crystal  system  theory  remark  mean internuclear distance r of the bonds taking part in the stretch [Å]
SiO2(101) (α-cristobalite, 4.9 NH2/nm²)  band of the symmetric C-H stretch of CH3 bonded to C (3 modes per cell) at the reacting site after the step N-H* + Hf(NEtMe)4 → N-Hf(NEtMe)3* + HNEtMe, 1.6 nm² cell  PBEsol  one of several forms of this termination; the product may have lower forms  1.105